* ZrTi2PdNi3P4 (space group Pm): r2SCAN lattice parameter a 6.182 Å, length of lattice vector b 3.640 Å, c-axis length 6.930 Å, density ρ 6.320 g cm⁻³, mean distance to the closest neighbouring atom 2.334 Å, angle between the a and c axes of the conventional cell 91.11 °
* Y2OIBr (space group C2/m): vdW-DF2 (remark: doubtful: the gap is so narrow that the bands may be crossed or inverted) calculated smallest direct gap 0.196 eV